Q: What does HSE06 give for interstitial O in α-Al2O3 (R-3c) (charge +2, spin 1, about C1 symmetry, nucleus: O with 4 Al at 1.88 to 2.02 Å, 3.48 Å from the atom with the most spin) (remark: a lower, rearranged state exists; the ground state is unsure)?
A: The Fermi contact hyperfine coupling a_iso of ¹⁷O is -3.18 MHz, the electron–nuclear dipolar coupling constant T for ¹⁷O (A∥ = A_iso + 2T) is -2.22 MHz, the ¹⁷O quadrupole coupling constant is 2.36 MHz, the EFG asymmetry (V_xx − V_yy)/V_zz is 0.56, the integrated spin magnetization in the atom's Voronoi volume is 0.024 electrons and the site-projected net spin of s character (PAW sphere) is 0.001 electrons.

Q: What does r2SCAN+rVV10 give for a shorted capacitor of polar (Pca21) Hf0.5Zr0.5O2 (111) between Rh(111) electrodes (6 cation planes thick, ordered alloy, fcc Rh strained to fit the film, abrupt single-domain model, polarization counted from cubic fluorite, polarized from bottom to top, with one O vacancy just under cation plane 2 from the bottom (by its place in the cubic fluorite), on a site that is fourfold in the bulk, one per 45 Å², neutral cell, planes counted from the interface that the polarization points away from) (remark: not checked against measurements; the defect is spread over several sites)?
A: The layer-resolved defect-induced band shift vs. E_F (cation layer 1) is -0.37 eV, the layer-resolved defect-induced band shift vs. E_F (cation layer 2) is -0.22 eV, the layer-resolved defect-induced band shift vs. E_F (cation layer 3) is -0.28 eV, the layer-resolved defect-induced band shift vs. E_F (cation layer 4) is -0.16 eV, the layer-resolved defect-induced band shift vs. E_F (cation layer 5) is -0.09 eV and the layer-resolved defect-induced band shift vs. E_F (cation layer 6) is -0.03 eV.

Task: estimate the HSE06 (partly with r2SCAN force constants) + T-matrix and Boltzmann transport result for a substitutional Sb impurity at the Ga site in indium gallium zinc oxide (R3m, rhombohedral) (ordered model, neutral, 1e20 defects/cm³) (remark: the same calculation in r2SCAN missed its lab check; the real, disordered material conducts heat much less well).
Answer: average phonon-defect scattering rate at 0.5 THz due to force-constant changes only 0.057 ns⁻¹, average phonon-defect scattering rate at 1 THz due to force-constant changes only 1.5 ns⁻¹, average phonon-defect scattering rate at 1.5 THz due to force-constant changes only 32 ns⁻¹, average phonon-defect scattering rate at 2 THz due to force-constant changes only 100 ns⁻¹, average phonon-defect scattering rate at 3 THz due to force-constant changes only 56 ns⁻¹ and average phonon-defect scattering rate at 4 THz due to force-constant changes only 62 ns⁻¹

Q: What does r²SCAN give for an O atom (bonded to 2 Hf at 1.91 to 2.03 Å with an angle of 126°; 4.3 Å into the amorphous HfO2 from the electrode's outer plane) in a stack of amorphous HfO2 between TiN(001) electrodes (remark: one small model of the interface; the stack has a lower, rebuilt form)?
A: The ground-state Bader charge of O is -1.29 e and the occupancy gain of the atom carrying the core hole (states within about ±1 eV of E_F) is 0.00.

Q: What does r2SCAN+rVV10 give for HNEt2 adsorbed on bare W(110) (coverage 0.88 per nm², intact)?
A: The surface distortion energy is 0.13 eV, the distortion energy of the adsorbate, E_dist,ads is 0.16 eV, the interaction term of the adsorption energy, with adsorbate and surface in their deformed geometries is -1.89 eV and the E_ads,nl (nonlocal dispersion part of the adsorption energy) is -0.51 eV.

Q: What does HSE06 give for the complex formed by a substitutional Ga atom and C at an interstitial site in diamond cubic silicon (Fd-3m, cubic) (charge 0, spin 1/2, about C2v symmetry, nucleus: Ga with 1 C at 1.92 Å and 2 Si at 2.32 Å, part of the defect, 1.92 Å from the atom with the most spin)?
A: The integrated spin magnetization in the atom's Voronoi volume is -0.004 electrons, the site-projected net spin of s character (PAW sphere) is -0.007 electrons, the net p-electron spin within the atom's projector augmented-wave sphere is -0.015 electrons and the d contribution to the site's PAW-sphere spin magnetisation is 0.028 electrons.

Task: estimate the r2SCAN+rVV10 result for a Pca2_1 Hf0.5Zr0.5O2 (101) slab in vacuum (8 cation layers) (polar axis c, Hf and Zr in alternate planes, 1×2 cell, with 3 × (OH⁻ added on the positive face and H⁺ added on the negative face) per 74 Å² cell) (remark: not checked against measurements).
Answer: separation of cation layers 7 and 8 (layer 1 at the face with positive polarization charge) 1.683 Å

Task: estimate the optB88-vdW//rev-vdW-DF2 result for the Langmuir–Hinshelwood step TiBr4* + H* → TiBr3* + HBr* on the Al-terminated (110) face of γ-TiAl (remark: the same calculation in rev-vdW-DF2 missed its lab check; only an estimate, as no saddle converged).
Answer: activation barrier with respect to the separately adsorbed reactants 2.05 eV